Computed values

## Ti₆Co₇Al₁₆ [Fm3̄m], Fe substituting for Co (site 1 of 2), site fraction 1/7
PBEsol results
density of states within about 0.4 eV of the Fermi level: 0.816 states/eV per atom
spin polarisation near the Fermi level: -0.60 %
net spin moment of the cell: 0.279 μB
largest spin moment on one atom: 0.064 μB

## Ni₃InSn₂ [P6/mmm], Mg substituting for In, site fraction 1/6
optB86b-vdW results
density of states within about 0.4 eV of the Fermi level: 0.434 states/eV per atom

## orthorhombic Cu₂GeSe₃, Li substituting for Ge, site fraction 1/5
rev-vdW-DF2 results
density of states within about 0.4 eV of the Fermi level: 0.374 states/eV per atom

## ScRh₆Ga₅ [Cmmm]
HSE06 results
density of states within about 0.4 eV of the Fermi level: 0.243 states/eV per atom

## Y3InN2 [P63/mmc], neutral Y interstitial, 36-atom cell
HSE12s results
density of states within about 0.4 eV of the Fermi level: 0.246 states/eV per atom

## La2Ni3Zn5 [P-4m2], neutral Ni vacancy (4-fold site), 30-atom cell
r2SCAN+rVV10 results
density of states within about 0.4 eV of the Fermi level: 0.567 states/eV per atom

## Ni₂Ge [P6₃/mmc], Mn substituting for Ge, 25% Mn-doped
LDA results
density of states within about 0.4 eV of the Fermi level: 0.695 states/eV per atom
spin polarisation near the Fermi level: 2.16 %
net spin moment of the cell: 3.998 μB
largest spin moment on one atom: 2.945 μB

## Sr₂Rh₄ZnSn₃ [P4̄m2]
MGGAC results
density of states within about 0.4 eV of the Fermi level: 0.449 states/eV per atom